First-principles data

1. Li2TeI6 [R-3]: r2SCAN+rVV10 m_e* 2.70 mₑ